Simulation summary

PbAgPr in P6_3mc, #186 by HSE06 hybrid DFT (remark: not the ground state) → N(E) within ~0.2 eV of EF 1.556 states/eV per atom, spin polarisation near the Fermi level 80.83 %, largest local magnetic moment (spin contribution) 2.310 μ_B
AuTlI6 in C2/m, #12, (100)-oriented surface, 14.4 Å film by r2SCAN meta-GGA → mean nearest-neighbor separation 2.797 Å, film thickness t from the outermost nuclear positions 12.88 Å, smallest interatomic separation 2.579 Å
LaTaO4 in Cmc21, (110) surface, 11.4 Å film by r2SCAN meta-GGA → calculated Eg 4.49 eV
Cu3Sn in I4/mmm, neutral Sn vacancy, 32-atom cell by HSE06 hybrid DFT (remark: doubtful) → N(E) within ~0.4 eV of EF 0.176 states/eV per atom